## Cd$_{2}$CuScTe$_{4}$ (space group I-42m)
GAM results
hole mass (harmonic mean over directions): 1.694 m_e
shear modulus (Hill average): 12.12 GPa
Young's modulus (Hill average): 32.21 GPa
elastic constant C11: 42.72 GPa
elastic constant C12: 25.74 GPa

## ZrTa2Fe3 (space group P4/mmm), spins alternating (100) planes
PBEsol results
computed band gap: 0.0 eV

## VBiO3 (space group Pm-3m), on the lattice of AlBiO3
SCAN results
net magnetic moment: 0.4 μB/atom

## hexagonal Sb$_{2}$Te (space group P-3m1), [11-20] axis strained by +3%, remaining dimensions unchanged
r²SCAN+D3(BJ) results
density of states within about 0.2 eV of the Fermi level: 0.065 states/eV per atom
energy relative to the unstrained cell: 7.257 meV/atom
uniaxial stress, positive in tension: 2.390 GPa

## Ge$_{6}$HfNi$_{6}$ (space group P6/mmm)
PBEsol+SOC results
density of states within about 0.4 eV of the Fermi level: 0.580 states/eV per atom

## Bi$_{2}$O$_{6}$Pb (space group P-31m), lattice parameters set to CaBi$_{2}$O$_{6}$ values
PBEsol results
bulk modulus: 117 GPa

## C17H22O5S (space group P1), at 1.5 GPa
r²SCAN+D3(BJ) results
remark: doubtful: the cell isn't fully relaxed
hole mass (harmonic mean over directions): 4.752 m_e

## InNSn$_{3}$ (space group Pm-3m)
PBEsol results
density of states within about 0.2 eV of the Fermi level: 0.506 states/eV per atom

## Al$_{3}$CuNiPdY$_{3}$ (space group P-6)
AM05 results
remark: doubtful: it includes the strain energy of another functional's geometry
formation energy: -0.6 eV/atom

## Ba$_{2}$O$_{7}$Sb$_{2}$ (space group C2/m)
LDA results
computed smallest direct gap: 2.560 eV

## PtBi2 (space group C2/m)
r2SCAN results
density of states within about 0.2 eV of the Fermi level: 0.386 states/eV per atom
shear modulus (Hill average): 10.33 GPa
Young's modulus (Hill average): 28.00 GPa
Poisson's ratio (Hill average): 0.356
longitudinal speed of sound in a polycrystal: 1.887 km/s
transverse speed of sound in a polycrystal: 0.893 km/s

## TaSn4S6Se4 (space group P3m1)
r²SCAN+D3(BJ)-ATM+SOC results
computed band gap: 0.0 eV

## CdI2-type S$_{2}$Si
HSE06+D3(BJ) results
remark: doubtful: it includes the strain energy of another functional's geometry
energy relative to the I4/mcm structure: 18.78 meV/atom

## CdCs$_{2}$Sb$_{2}$Sr (space group P-4m2)
AK13 results
mean electron effective mass: 0.37 m_e

## Ir3Ni2 (space group I4/mmm)
r2SCAN results
density of states within about 0.2 eV of the Fermi level: 1.173 states/eV per atom

## Sr3Hf2S7 (space group I4/mmm), on the lattice of Ba3Hf2S7
SCAN+rVV10 results
mean electron effective mass: 0.27 m_e

## C26H16O2 (space group P21/c), +3% biaxial strain in the (010) plane
r²SCAN+D3(BJ) results
computed band gap: 2.0 eV

## Ca$_{2}$HfO$_{6}$Ti (space group I4/m), under an applied pressure of 1.5 GPa
r2SCAN results
remark: doubtful
hole mass (harmonic mean over directions): 0.740 m_e

## Sc8Co4SnSb3 (space group Cm)
r2SCAN results
formation energy: -0.6 eV/atom

## O$_{3}$RuSr (space group Imma), ε$_{biax}$ = -2% in the (010) plane
r2SCAN results
longest distance from Ru to its first shell of neighbours: 2.011 Å
strain normal to the (010) plane: 1.427 %

## ILaNiO$_{6}$ (space group P312)
r2SCAN results
net magnetic moment: 0.2 μB/atom

## Au$_{5}$Hf (space group Cmmm)
PET-OMat-S (machine-learned potential) results
volume: 18 Å³/atom

## Cl$_{2}$Zn, 2D sheet
vdW-DF-C09 results
mean in-plane Young's modulus of the sheet: 39.80 N/m

## FePtNi4 (space group C2/m), +5.4% shear strain between [001] and [010]
PBEsol results
mean distance to the nearest neighbour: 2.438 Å
shortest distance from Pt to its first shell of neighbours: 2.497 Å
longest distance from Pt to its first shell of neighbours: 2.596 Å

## BaLaMgSrTe$_{4}$ (space group P2/m)
r2SCAN results
volume: 35 Å³/atom

## Ag$_{2}$IrMo$_{2}$Pt$_{3}$ (space group Pmm2), uniaxial strain ε = -3% along [001]
r2SCAN results
lattice constant a: 2.772 Å
lattice constant b: 4.612 Å
lattice constant c: 9.563 Å
density: 16.09 g/cm³
mean distance to the nearest neighbour: 2.755 Å
shortest distance from Pt to its first shell of neighbours: 2.757 Å

## Al$_{4}$As$_{4}$InSb (space group I-4m2), under an applied pressure of 2 GPa
r2SCAN results
lattice constant a: 4.106 Å
lattice constant c: 29.04 Å
density: 4.370 g/cm³
mean distance to the nearest neighbour: 2.486 Å
shortest distance from In to its first shell of neighbours: 2.598 Å
longest distance from In to its first shell of neighbours: 2.598 Å

## Ba$_{3}$Ge$_{2}$O$_{8}$Sr (space group Amm2)
HSE06 results
lattice constant a: 5.582 Å
lattice constant b: 5.582 Å
lattice constant c: 12.90 Å
density: 6.388 g/cm³
mean distance to the nearest neighbour: 2.129 Å
shortest distance from O to its first shell of neighbours: 1.855 Å

## AgNiSiSr (space group R3m), lattice parameters set to SrNiCuSi values
r²SCAN-L results
density of states within about 0.2 eV of the Fermi level: 0.462 states/eV per atom
mean Fermi velocity: 5.722 10⁵ m/s

## PtSe$_{3}$TeZr (space group Cm), under an applied pressure of 1 GPa
HSE06+D3(BJ) results
density of states within about 0.2 eV of the Fermi level: 0.089 states/eV per atom

## GaGd$_{4}$Hg$_{2}$Pt (space group Pmmm), uniaxial strain ε = -0.75% along [010]
SevenNet-l3i5 (machine-learned potential) results
remark: without LO-TO splitting
highest zone-center phonon frequency: 129 cm-1

## CGe$_{4}$SnV$_{4}$ (space group I-4m2), lattice parameters set to SnSi$_{4}$CGe$_{4}$ values
r2SCAN results
net magnetic moment: 0.6 μB/atom